First-principles data

Calculations on an N dangling bond (two Si back-bonds) carrying added H in the interface region of Si3N4 on polar GaN (1.8 Å into the amorphous Si3N4 from interface 2, the N face, (000-1), of GaN against Si3N4) with HSE06 (remark: one site in one model; a lower structure may be missing; not checked against measurements) yield an energy cost of removing the bound H as a free atom with EF at mid-gap of GaN of 4.57 eV and an energy released on binding a free H atom with the Fermi level at the bottom of the GaN conduction band of 2.96 eV.
With HSE06, we obtain for defect complex of N_O and H near the interface of amorphous SiO2 on amorphous InGaZnO4 (1.1 Å into the amorphous InGaZnO4 from interface 2) (remark: one site in one model; includes a wider rearrangement of the stack; the passivant doesn't stay bonded at the defect; an unsure charge correction; not checked against measurements) an energy gain on capture of a free H atom (positive if bound) without change of the charge state +2 of 3.31 eV.